Simulation summary

r²SCAN on HSE06 geometries gives nitrogen on the oxygen site paired with aluminum on the hafnium site in HfZrO<sub>4</sub> (Pc, no. 7) (polar orthorhombic phase, Hf and Zr in alternate (001) planes, charge +3, spin 1/2, on the O site with 2 Hf and 1 Zr at a mean 2.11 Å, about C1 symmetry, nucleus: O with 1 N at 1.34 Å and 2 Zr at 2.22 to 2.32 Å, 1.34 Å from the atom with the most spin) (remark: in a test radical the isotropic part was over 25% off the all-electron value) an isotropic ¹⁷O hyperfine constant A<sub>iso</sub> of -20.2 MHz and a ¹⁷O anisotropic hfi parameter (A∥ − a)/2 of -23.2 MHz. HSE gives tungsten on the hafnium site paired with silicon on the hafnium site in monoclinic HfO<sub>2</sub> (P2<sub>1</sub>/c, no. 14) (charge +1, spin 1/2, about C1 symmetry, nucleus: O with 1 W at 1.91 Å and 2 Hf at 2.23 to 2.28 Å, 1.91 Å from the atom with the most spin) an isotropic ¹⁷O hyperfine constant A<sub>iso</sub> of 1.76 MHz, a ¹⁷O anisotropic hfi parameter (A∥ − a)/2 of -5.38 MHz, a C<sub>Q</sub>(¹⁷O) of 2.12 MHz, an asymmetry parameter of the electric-field-gradient (EFG) tensor of 0.89, a net unpaired spin inside the atomic Voronoi polyhedron of 0.024 electrons and a p-projected spin magnetization within the atom's PAW sphere of 0.002 electrons. HSE gives mercury on the silicon site in quartz (SiO<sub>2</sub>) (P3<sub>2</sub>21, no. 154) (charge -1, spin 1/2, about C2 symmetry, nucleus: O with 2 Si at 1.60 to 1.63 Å, 4.66 Å from the atom with the most spin, mean of 2 alike) an isotropic ¹⁷O hyperfine constant A<sub>iso</sub> of -7.13 MHz, a ¹⁷O anisotropic hfi parameter (A∥ − a)/2 of -1.93 MHz, a C<sub>Q</sub>(¹⁷O) of -5.29 MHz, an asymmetry parameter of the electric-field-gradient (EFG) tensor of 0.21, a net unpaired spin inside the atomic Voronoi polyhedron of 0.011 electrons and a s-projected spin magnetization within the atom's PAW sphere of 0.001 electrons. PBEsol on HSE06 geometries gives the oxygen self-interstitial paired with hafnium on the aluminum site in alpha-Al<sub>2</sub>O<sub>3</sub> (R-3c, no. 167) (charge +2, spin 1/2, about C1 symmetry, nucleus: O with 4 Al at 1.87 to 2.03 Å, 3.55 Å from the atom with the most spin) an isotropic ¹⁷O hyperfine constant A<sub>iso</sub> of -3.57 MHz, a ¹⁷O anisotropic hfi parameter (A∥ − a)/2 of -3.86 MHz, a C<sub>Q</sub>(¹⁷O) of 2.16 MHz and a net unpaired spin inside the atomic Voronoi polyhedron of 0.023 electrons. DD-PBE0 on HSE06 geometries predicts that germanium on the zirconium site paired with fluorine on the oxygen site in baddeleyite (ZrO<sub>2</sub>) (charge 0, spin 1/2, on the O site with 3 Zr at a mean 2.09 Å, about C1 symmetry, nucleus: O with 1 Ge at 1.89 Å and 3 Zr at 2.18 to 2.32 Å, 1.89 Å from the atom with the most spin) (remark: this charge is never the stable one) has an isotropic ¹⁷O hyperfine constant A<sub>iso</sub> of -31.1 MHz, a ¹⁷O anisotropic hfi parameter (A∥ − a)/2 of -7.51 MHz, a C<sub>Q</sub>(¹⁷O) of -3.69 MHz and a net unpaired spin inside the atomic Voronoi polyhedron of 0.047 electrons.